DFT results

Calculations on the hexagonal Ag1 Co1 (10-10) surface (P63/mmc, no. 194) (4.6 Å film) with DFT-PBEsol yield a ⟨dNN⟩ of 2.427 angstrom, a slab thickness between the outermost nuclei of 2.557 angstrom and a closest atom–atom distance of 2.229 angstrom. With PBE+D3(BJ), we obtain for an ultrathin sheet of trigonal Pt1 Se1 Te1 (P3m1, no. 156) (2 layers) a ⟨dNN⟩ of 2.609 angstrom, a distance between the outermost atomic planes of 27.55 angstrom and an average layer-to-layer distance of 14.83 angstrom. Calculations on the (100) surface of CoNi2Si6 (I4/mmm) (5.7 Å film) with DFT-PBE yield a ⟨dNN⟩ of 2.319 angstrom, a slab thickness between the outermost nuclei of 3.938 angstrom and a closest atom–atom distance of 2.279 angstrom. Calculations on the wurtzite ZnO (10-10) surface (11.2 Å film) with DFT-PBEsol yield a ⟨dNN⟩ of 1.921 angstrom, a slab thickness between the outermost nuclei of 9.368 angstrom and a closest atom–atom distance of 1.847 angstrom. With DFT-PBE, we obtain for an ultrathin sheet of Bi1 Sb1 Sc2 Se2 Te4 a ⟨dNN⟩ of 2.886 angstrom, a distance between the outermost atomic planes of 7.074 angstrom, a lattice parameter a of 4.134 angstrom, a cell length b of 7.261 angstrom, an average distance between Sb and its 6 nearest neighbours of 3.010 angstrom and an average distance between Sc and its 6 nearest neighbours of 2.901 angstrom. Calculations on the (110) surface of CsCl-type CsAu (Pm-3m) (15.5 Å film) with DFT-PBE yield a ⟨dNN⟩ of 3.734 angstrom, a slab thickness between the outermost nuclei of 12.32 angstrom and a closest atom–atom distance of 3.710 angstrom. Calculations on the orthorhombic Ge1 Sc1 (001) surface (Cmcm, no. 63) (9.3 Å film) with DFT-PBEsol yield a ⟨dNN⟩ of 2.643 angstrom, a slab thickness between the outermost nuclei of 7.819 angstrom and a closest atom–atom distance of 2.518 angstrom. Calculations on a (11-20) film of GaAlP2 (about 8 Å thick ({110} on the underlying cubic axes), with Sb for the outermost P) with DFT-PBEsol yield a ⟨dNN⟩ of 2.390 angstrom, a distance between the outermost atomic planes of 7.100 angstrom and a nearest-neighbour distance from a substitution site to the rest of the slab of 2.555 angstrom. Calculations on the MnP-type PdGe (100) surface (5.9 Å film) with DFT-PBE yield a ⟨dNN⟩ of 2.538 angstrom, a slab thickness between the outermost nuclei of 4.916 angstrom and a closest atom–atom distance of 2.532 angstrom. With DFT-PBEsol, we obtain for the orthorhombic Ti1 W2 (100) surface (Fmmm, no. 69) (7.8 Å film) a ⟨dNN⟩ of 2.586 angstrom, a slab thickness between the outermost nuclei of 6.281 angstrom and a closest atom–atom distance of 2.483 angstrom. With DFT-PBEsol, we obtain for the (010) surface of lautite (CuAsS) (3.8 Å film) a ⟨dNN⟩ of 2.202 angstrom, a slab thickness between the outermost nuclei of 2.108 angstrom and a closest atom–atom distance of 2.177 angstrom. Calculations on a sheet of W3MoS8 (Cm) (2 layers) with PBE+D3(BJ) yield a ⟨dNN⟩ of 2.406 angstrom, a distance between the outermost atomic planes of 9.202 angstrom and an average layer-to-layer distance of 6.056 angstrom. Calculations on the (010) surface of TiPtSi2 (Pmc21) (19.9 Å film) with DFT-PBE yield a ⟨dNN⟩ of 2.502 angstrom, a slab thickness between the outermost nuclei of 18.52 angstrom and a closest atom–atom distance of 2.404 angstrom. Calculations on an ultrathin sheet of rhombohedral Br1 Cl1 N2 Ti2 (R3m, no. 160) (2 layers) with PBE+D3(BJ) yield a ⟨dNN⟩ of 2.228 angstrom, a distance between the outermost atomic planes of 15.29 angstrom and an average layer-to-layer distance of 9.210 angstrom. Calculations on the rhombohedral Al7 Cu1 (11-20) surface (R-3m, no. 166) (7.1 Å film) with DFT-PBE yield a ⟨dNN⟩ of 2.691 angstrom, a slab thickness between the outermost nuclei of 5.618 angstrom and a closest atom–atom distance of 2.494 angstrom. With DFT-PBE, we obtain for the δ′-NbN (10-10) surface (7.7 Å film) a ⟨dNN⟩ of 2.156 angstrom, a slab thickness between the outermost nuclei of 6.451 angstrom and a closest atom–atom distance of 2.128 angstrom. Calculations on the orthorhombic Ga2 S2 Se1 (100) surface (Imm2, no. 44) (5.6 Å film) with DFT-PBE yield a ⟨dNN⟩ of 2.268 angstrom, a slab thickness between the outermost nuclei of 6.313 angstrom and a closest atom–atom distance of 2.217 angstrom. Calculations on the (110) surface of zinc-blende CdTe (F-43m) (9.3 Å film) with DFT-PBEsol yield a ⟨dNN⟩ of 2.758 angstrom, a slab thickness between the outermost nuclei of 7.357 angstrom and a closest atom–atom distance of 2.752 angstrom. With PBE+D3(BJ), we obtain for a sheet of alpha-SnO (P4/nmm) (3 layers) a ⟨dNN⟩ of 2.237 angstrom, a distance between the outermost atomic planes of 11.91 angstrom and an average layer-to-layer distance of 4.782 angstrom. With DFT-PBEsol, we obtain for the orthorhombic NiGe (001) surface (Pnma, no. 62) (8.6 Å film) a ⟨dNN⟩ of 2.333 angstrom, a slab thickness between the outermost nuclei of 7.454 angstrom and a closest atom–atom distance of 2.323 angstrom. Calculations on the orthorhombic Hf1 Si1 Ti1 (001) surface (Cmcm, no. 63) (6.4 Å film) with DFT-PBEsol yield a ⟨dNN⟩ of 2.640 angstrom, a slab thickness between the outermost nuclei of 4.266 angstrom and a closest atom–atom distance of 2.594 angstrom. With DFT-PBEsol, we obtain for the orthorhombic Mg1 P2 Si1 (010) surface (Pna21, no. 33) (12.1 Å film) a ⟨dNN⟩ of 2.285 angstrom, a slab thickness between the outermost nuclei of 10.89 angstrom and a closest atom–atom distance of 2.119 angstrom. Calculations on the monoclinic Al5 Cu3 Rh2 (010) surface (Cm, no. 8) (6.1 Å film) with DFT-PBE yield a ⟨dNN⟩ of 2.483 angstrom, a slab thickness between the outermost nuclei of 4.306 angstrom and a closest atom–atom distance of 2.419 angstrom. With DFT (LDA), we obtain for the (311) surface of In (Fm-3m) (9.7 Å film) a ⟨dNN⟩ of 3.075 angstrom, a slab thickness between the outermost nuclei of 8.012 angstrom and a closest atom–atom distance of 3.069 angstrom. With DFT-PBEsol, we obtain for the orthorhombic Nb1 P3 Ta2 (010) surface (Amm2, no. 38) (8.2 Å film) (remark: doubtful: the cell's symmetry or starting geometry may have kept it from a lower structure) a ⟨dNN⟩ of 2.474 angstrom, a slab thickness between the outermost nuclei of 6.710 angstrom and a closest atom–atom distance of 2.437 angstrom. Calculations on the orthorhombic Ag1 Cu3 Pt2 (010) surface (Amm2, no. 38) (3.7 Å film) with DFT-PBEsol yield a ⟨dNN⟩ of 2.517 angstrom, a slab thickness between the outermost nuclei of 2.775 angstrom and a closest atom–atom distance of 2.484 angstrom. With DFT-r2SCAN, we obtain for TiSiO4 (F-43m) a ⟨dNN⟩ of 1.648 angstrom and an average distance between Ti and its 4 nearest neighbours of 1.798 angstrom. With PBE+D3(BJ), we obtain for an ultrathin sheet of rhombohedral Sb2 Te3 (R-3m, no. 166) (2 layers) a ⟨dNN⟩ of 3.030 angstrom, a distance between the outermost atomic planes of 17.32 angstrom and an average layer-to-layer distance of 9.954 angstrom. Calculations on the monoclinic ordered Hf0.5Ti0.5O2 (001) surface (C2/m, no. 12) (12.9 Å film) with DFT-r2SCAN yield a ⟨dNN⟩ of 1.898 angstrom, a slab thickness between the outermost nuclei of 11.27 angstrom and a closest atom–atom distance of 1.791 angstrom. Calculations on the trigonal Al2 Cd1 Hf1 O6 (11-20) surface (P-3m1, no. 164) (6.8 Å film) with DFT-PBE yield a ⟨dNN⟩ of 1.881 angstrom, a slab thickness between the outermost nuclei of 5.525 angstrom and a closest atom–atom distance of 1.722 angstrom. Calculations on the trigonal Co2 Ni1 Si6 (11-20) surface (P-3m1, no. 164) (5.6 Å film) with DFT (LDA) yield a ⟨dNN⟩ of 2.269 angstrom, a slab thickness between the outermost nuclei of 3.829 angstrom and a closest atom–atom distance of 2.253 angstrom. Calculations on the monoclinic Pd1 Pt1 Si1 (100) surface (C2/m, no. 12) (6.5 Å film) with DFT-PBEsol yield a ⟨dNN⟩ of 2.396 angstrom, a slab thickness between the outermost nuclei of 4.538 angstrom and a closest atom–atom distance of 2.352 angstrom.